{"formula": "a-InGaZnO4 (cooling rate 270 K/ps)", "case": "Zn atom (bonded to 4 O; 3.62 Å from the defect) at an O vacancy holding one H (charge +1; as H on metal; the missing O was bonded to 2 In and 2 Ga; nearest metals Ga at 1.9 Å, In at 2.2 Å, Ga at 2.6 Å, In at 2.8 Å and In at 3.5 Å)", "xc": "r²SCAN", "remark": "not checked against measurements; a learned potential made the glass; without the cell's charged background, about 0.2 eV higher per unit of positive charge; with the core hole its sign may differ", "Zn 1s binding energy shift without final-state effects, relative to the Zn average in the defect-free film [eV]": -0.88, "Zn 1s binding energy shift in the initial-state approximation, relative to the same atom without the defect [eV]": -0.39}
{"formula": "reaction 4 Zn(C2H5)2(g) + MoBr4(g) → Mo(s) + 4 Zn(C2H5)Br(g) + 4 C2H4(g) + 2 H2(g)", "xc": "r2SCAN+rVV10//rev-vdW-DF2", "remark": "this method missed its lab check, putting depositions too far uphill", "reaction energy without zero-point or thermal corrections [eV]": 0.37, "Gibbs free energy change at 200 °C for gaseous reactants and products each at 1 bar [eV]": -3.34, "Gibbs free energy change at 300 °C for gaseous reactants and products each at 1 bar [eV]": -4.00, "Gibbs free energy change at 400 °C for gaseous reactants and products each at 1 bar [eV]": -4.65}
{"formula": "a-SiO2 with an OH site density of 4.1 sites/nm²", "case": "reaction OH* + Si(OH)(OtBu)3 → C12H27O4Si* + H2O (Si(OH)(OtBu)3 = tris(tert-butoxy)(hydroxy)silane), supercell area of 1.45 nm²", "xc": "HSE06-D3(BJ)//r2SCAN+rVV10", "remark": "r2SCAN+rVV10 missed its lab check on barriers; one patch of a glass that a learned potential made; the slab has a lower form", "activation barrier from the adsorbed state [eV]": 1.56, "apparent activation energy relative to the separated reactants [eV]": -0.07}
{"formula": "the gas-phase dissociative electron attachment e⁻ + WO2(NMe2)2 → WO(NMe2)2 + O⁻", "xc": "PBE0-D3(BJ)//ωB97X-D3(BJ)", "remark": "not checked against measurements", "thermochemical threshold at 0 K [eV]": 5.76}
{"formula": "free-standing (100) slab of antipolar orthorhombic (Pbca) HfO2 with 6 cation layers", "case": "top and bottom surfaces each with 1 HF added per 26 Å², Miller indices of the 10.0 × 5.2 × 5.0 Å cell", "xc": "LDA on r2SCAN+rVV10 geometries", "remark": "not checked against measurements", "surface energy σ (mean of both faces, relative to the crystal and free HF at 0 K) [J/m^2]": 0.56, "E − E_ref (ref.: bulk monoclinic P21/c with isolated HF at 0 K) [meV per cation]": 181.1, "energy of the parent bulk crystal relative to the bulk monoclinic (P21/c) phase [meV per cation]": 28.9, "[E(slab + n HF) − E(bare slab) − n E(HF)]/n [eV]": -2.645}
{"formula": "clean α-Al2O3(0001) slab", "case": "surface O atom (bonded to 3 Al, and to Hf of the adsorbate; 0.1 Å below the adsorbate-free surface's top heavy atom; one of 3 alike) beside intact adsorbed HfCl4, areal coverage of 0.73 per square nanometer", "xc": "r2SCAN+rVV10", "remark": "at best metastable, as a reacted form is lower", "shortest O–Al bond length [Å]": 1.82, "longest O–Al bond [Å]": 2.01, "O–Hf(ads) bond length [Å]": 2.12}
{"formula": "clean tungsten (110) surface", "case": "tetrakis(ethylmethylamido)hafnium adsorbed on a full inhibitor layer of 3-hexyne (bound by hexyne → C6H9* + ½ H2; 3.4 per nm²), less one molecule per cell,, surface cell area 1.48 nm², p = 10 Pa", "xc": "transition-state theory on rev-vdW-DF2//r2SCAN+rVV10", "remark": "not checked against measurements; with estimated vibrations", "log10 of the equilibrium fractional coverage by the intact molecule at 250 °C, ignoring reactions": -9.3}
{"formula": "*OH → *H + *O on Ru(10-15), O precoverage 8.9 atoms/nm²", "case": "A = 1.35 nm²", "xc": "harmonic transition-state theory on RPBE//rev-vdW-DF2", "remark": "the layer rearranges into a higher form than its reference, and a lower one may exist; the barrier may be too high, as the path starts above the reactants' lowest state; the search may have missed a lower arrangement of the layer", "decadic logarithm of the forward rate coefficient in s⁻¹ at 200 °C": -0.6, "decadic logarithm of the forward rate coefficient in s⁻¹ at 300 °C": 1.8, "decadic logarithm of the forward rate coefficient in s⁻¹ at 400 °C": 3.4, "lg(k_rev/s⁻¹) at 300 °C, site-normalised, unit coverages": 9.4}
{"formula": "β-Si3N4(0001) with 6.0 NH2 and 6.0 NH per nm²", "case": "etch step (*N)SiF3 + MeOH(g) → *NH + SiF3(OCH3)(g) (MeOH breaking the last Si-N back bond; once the site has reacted with 2 HF; the site also has a dative bond), 1.50 nm² cell", "xc": "r2SCAN+rVV10", "remark": "the reference surface relaxed to a lower form", "highest occupied orbital energy of the initial slab on the absolute vacuum scale [eV]": -4.98, "vacuum-referenced lowest unoccupied eigenvalue of the slab prior to the step [eV]": -0.92, "E_HOMO of the reacted slab (E_vac = 0, any gas product removed) [eV]": -4.27, "lowest unoccupied orbital energy ε_LUMO of the slab relative to E_vac (post-step, any volatile product removed) [eV]": -0.55}
{"formula": "CO/Si(100)-(2×1) with NH2 and H on opposite ends of each dimer and every NH2 on the same side of the row", "case": "coverage 0.85 × 10¹⁴ cm⁻², molecular state", "xc": "r2SCAN+rVV10", "remark": "not checked against measurements; at best metastable, as a reacted form is lower in r2SCAN+rVV10", "E_slab+ads − E_slab − E_ads,free [eV]": -0.15}
{"formula": "reaction Mg(SiH3)2(g) → Mg(SiH3)(g) + SiH3(g)", "xc": "B2GP-PLYP-D3(BJ)//ωB97X-D3(BJ)", "remark": "not checked against measurements", "BDE at 0 K [eV]": 2.44}
{"formula": "GaN (wurtzite), Zn content 16.7% and Zr content 16.7% of cation sites", "case": "film orientation (0001), -2% biaxial strain, Ga32Zn8Zr8N48 simulation cell, one quasi-random structure", "xc": "GGA-PBEsol", "remark": "the same calculation in r2SCAN+rVV10 missed its lab check", "electronic dielectric constant in the basal plane": 6.65, "ε_∞ parallel to c": 6.93}
{"formula": "isolated slab with 6 metal-atom layers built from bulk ferroelectric Pca21 ZrO2 in the (100) orientation", "case": "polar axis c, 1×2 cell, bare, doped with 2 N for O and 1 O vacancy per 51 Å² cell, dopants in the outermost cation layer", "xc": "r2SCAN+rVV10", "remark": "not checked against measurements; the doped film is only metastable; the k-mesh can miss a band edge", "E_vac − E_VBM at the surface closest to the dopants [eV]": 6.67, "ionization energy at the surface far from the dopants [eV]": 7.25, "E_vac − E_CBM at the surface near the dopants [eV]": 3.32, "electron affinity E_ea of the film face away from the dopants [eV]": 3.90, "calculated band gap E_g (counting any surface states) [eV]": 3.35}